{"compound": "Ba2Pd6GeAs", "space_group": "R-3m", "method": "SevenNet-0 (machine-learned potential)", "remark": "without LO-TO splitting", "highest phonon wavenumber at q = 0 (without LO–TO splitting) [cm-1]": 261}
{"compound": "Ga2Rh4La3", "space_group": "C2/m, no. 12", "method": "PET-OMat-S (machine-learned potential)", "remark": "without LO-TO splitting", "highest phonon wavenumber at q = 0 (without LO–TO splitting) [cm-1]": 228}
{"compound": "Y2GeCl2", "space_group": "R-3m, no. 166", "method": "rVV10", "remark": "without LO-TO splitting", "highest phonon wavenumber at q = 0 (without LO–TO splitting) [cm-1]": 237}
{"compound": "CoZrSi", "space_group": "P21/m, no. 11", "method": "DFT (PBEsol)", "remark": "without LO-TO splitting", "highest phonon wavenumber at q = 0 (without LO–TO splitting) [cm-1]": 428}
{"compound": "Ag2GeSTe2", "space_group": "Cmc21, no. 36", "method": "PET-OMAD-S (machine-learned potential)", "remark": "without LO-TO splitting", "highest phonon wavenumber at q = 0 (without LO–TO splitting) [cm-1]": 323}
{"compound": "Ni5Pd", "space_group": "P-62m, no. 189", "method": "DFT (PBEsol)", "remark": "without LO-TO splitting", "highest phonon wavenumber at q = 0 (without LO–TO splitting) [cm-1]": 286}
{"compound": "CrRh2", "space_group": "Cmcm", "method": "DFT (PBEsol)", "remark": "without LO-TO splitting", "highest phonon wavenumber at q = 0 (without LO–TO splitting) [cm-1]": 276}
{"compound": "GaPtBa2", "space_group": "R3m, no. 160", "method": "DFT (PBEsol)", "remark": "without LO-TO splitting", "highest phonon wavenumber at q = 0 (without LO–TO splitting) [cm-1]": 177}
{"compound": "MoTi2CrN4", "space_group": "P3m1, no. 156", "method": "DFT (PBEsol)", "remark": "without LO-TO splitting", "highest phonon wavenumber at q = 0 (without LO–TO splitting) [cm-1]": 639}
{"compound": "InZnF6", "space_group": "R-3, no. 148", "method": "DFT (PBEsol)", "remark": "without LO-TO splitting", "highest phonon wavenumber at q = 0 (without LO–TO splitting) [cm-1]": 537}
{"compound": "In5PAs4", "space_group": "I4/mmm, no. 139", "method": "DFT (PBEsol)", "remark": "without LO-TO splitting", "highest phonon wavenumber at q = 0 (without LO–TO splitting) [cm-1]": 229}
{"compound": "Rb2GeClBr3", "space_group": "Immm, no. 71", "method": "DFT (PBEsol)", "remark": "without LO-TO splitting", "highest phonon wavenumber at q = 0 (without LO–TO splitting) [cm-1]": 127}
{"compound": "Ni2B (dinickel boride)", "space_group": "Fm-3m, no. 225", "method": "PET-OMat-S (machine-learned potential)", "remark": "without LO-TO splitting", "highest phonon wavenumber at q = 0 (without LO–TO splitting) [cm-1]": 484}
{"compound": "Ti5Ru4Zn", "space_group": "P4/mmm", "method": "PET-OMat-S (machine-learned potential)", "remark": "without LO-TO splitting", "highest phonon wavenumber at q = 0 (without LO–TO splitting) [cm-1]": 351}
{"compound": "GaZnCuIr", "space_group": "I-4m2, no. 119", "method": "MACE-MPA-0 (machine-learned potential)", "remark": "without LO-TO splitting", "highest phonon wavenumber at q = 0 (without LO–TO splitting) [cm-1]": 174}
{"compound": "Sc2Y3", "space_group": "R-3m, no. 166", "method": "PET-OMat-S (machine-learned potential)", "remark": "without LO-TO splitting", "highest phonon wavenumber at q = 0 (without LO–TO splitting) [cm-1]": 163}
{"compound": "Al2Ag2Sr", "space_group": "I4/mmm, no. 139", "method": "DFT (PBEsol)", "remark": "without LO-TO splitting", "highest phonon wavenumber at q = 0 (without LO–TO splitting) [cm-1]": 251}
{"compound": "CoRuMgGe", "space_group": "F-43m, no. 216", "method": "DFT (PBEsol)", "remark": "without LO-TO splitting", "highest phonon wavenumber at q = 0 (without LO–TO splitting) [cm-1]": 352}
{"compound": "ZnCd2S2Te", "space_group": "Imm2, no. 44", "method": "PET-MAD-S 1.6 (machine-learned potential)", "remark": "without LO-TO splitting", "highest phonon wavenumber at q = 0 (without LO–TO splitting) [cm-1]": 285}
{"compound": "LiRuO3", "space_group": "R-3c", "method": "MACE-MPA-0 (machine-learned potential)", "remark": "without LO-TO splitting", "highest phonon wavenumber at q = 0 (without LO–TO splitting) [cm-1]": 670}
{"compound": "Pt4Si", "space_group": "P4/nmm, no. 129", "method": "SevenNet-0 (machine-learned potential)", "remark": "without LO-TO splitting", "highest phonon wavenumber at q = 0 (without LO–TO splitting) [cm-1]": 370}
{"compound": "BaMgAg", "space_group": "Pnma", "method": "MACE-MPA-0 (machine-learned potential)", "remark": "without LO-TO splitting", "highest phonon wavenumber at q = 0 (without LO–TO splitting) [cm-1]": 166}
{"compound": "LaPSe", "space_group": "Pnma", "method": "PET-OMAD-S (machine-learned potential)", "remark": "without LO-TO splitting", "highest phonon wavenumber at q = 0 (without LO–TO splitting) [cm-1]": 327}
{"compound": "B4PAs2Sb", "space_group": "R3m, no. 160", "method": "PET-MAD-S 1.6 (machine-learned potential)", "remark": "without LO-TO splitting", "highest phonon wavenumber at q = 0 (without LO–TO splitting) [cm-1]": 794}
{"compound": "Ag2BeI4", "space_group": "I-42m, no. 121", "method": "SevenNet-0 (machine-learned potential)", "remark": "without LO-TO splitting", "highest phonon wavenumber at q = 0 (without LO–TO splitting) [cm-1]": 445}
{"compound": "MoWTa2P4", "space_group": "P-6m2, no. 187", "method": "DFT (PBEsol)", "remark": "without LO-TO splitting", "highest phonon wavenumber at q = 0 (without LO–TO splitting) [cm-1]": 440}
{"compound": "TaRhCoZn", "space_group": "F-43m", "method": "DFT (PBEsol)", "remark": "without LO-TO splitting", "highest phonon wavenumber at q = 0 (without LO–TO splitting) [cm-1]": 215}
{"compound": "Ni3PdPt2", "space_group": "P3m1, no. 156", "method": "PET-OMat-S (machine-learned potential)", "remark": "without LO-TO splitting", "highest phonon wavenumber at q = 0 (without LO–TO splitting) [cm-1]": 270}
{"compound": "AuPd2V", "space_group": "R3m, no. 160", "method": "DFT (PBEsol)", "remark": "without LO-TO splitting", "highest phonon wavenumber at q = 0 (without LO–TO splitting) [cm-1]": 299}
{"compound": "AlFeRuTi", "space_group": "F-43m, no. 216", "method": "DFT (r2SCAN)", "remark": "without LO-TO splitting", "highest phonon wavenumber at q = 0 (without LO–TO splitting) [cm-1]": 334}
{"compound": "BiSnPt2", "space_group": "Pmmn, no. 59", "method": "DFT (PBEsol)", "remark": "without LO-TO splitting", "highest phonon wavenumber at q = 0 (without LO–TO splitting) [cm-1]": 194}
{"compound": "Sn2InPd2RhY3", "space_group": "Amm2, no. 38", "method": "DFT (PBEsol)", "remark": "without LO-TO splitting", "highest phonon wavenumber at q = 0 (without LO–TO splitting) [cm-1]": 187}